DFT results

Task: estimate the r²SCAN result for the (131) surface plane of BiGaLaSb (C222_1).
Answer: adsorption energy of whole H2 in r2SCAN -0.16 eV

Task: estimate the r²SCAN result for the (0001) surface plane of Ga2Li3 (R-3m).
Answer: adsorption energy of whole H2 in r2SCAN -0.10 eV

Task: estimate the r²SCAN result for the (100) surface plane of Bi2GeO5 (Cmc2_1).
Answer: adsorption energy of whole H2 in r2SCAN -0.09 eV

Task: estimate the r²SCAN result for the (100) surface plane of Ni2Ca3O7 (Cmc2_1).
Answer: adsorption energy of whole H2 in r2SCAN -0.09 eV

Task: estimate the r²SCAN result for the (211) surface plane of AlCuZr4 (I422).
Answer: adsorption energy of whole H2 in r2SCAN -0.39 eV

Q: What does r²SCAN give for the (100) surface plane of Co2Y2O7 (Fd-3m)?
A: The adsorption energy of whole H2 in r2SCAN is -0.15 eV.

Task: estimate the r²SCAN result for the (110) surface plane of Co3Fe2Th (Cmmm).
Answer: adsorption energy of whole H2 in r2SCAN -0.20 eV

Q: What does r²SCAN give for the (0001) surface plane of Ir2LaO6 (P-31m)?
A: The adsorption energy of whole H2 in r2SCAN is -0.16 eV.

Task: estimate the r²SCAN result for the (11-23) surface of V3N2 (R-3c).
Answer: adsorption energy of whole H2 in r2SCAN -0.55 eV

Q: What does r²SCAN give for the (110) surface plane of Sn2CuBa (Cmcm)?
A: The adsorption energy of whole H2 in r2SCAN is -0.10 eV.

Task: estimate the r²SCAN result for the (131) surface plane of CaSr5O6 (C2/m).
Answer: adsorption energy of whole H2 in r2SCAN -0.08 eV

Task: estimate the r²SCAN result for the (001) surface of Sc5SbTe4 (I4/m).
Answer: adsorption energy of whole H2 in r2SCAN -0.20 eV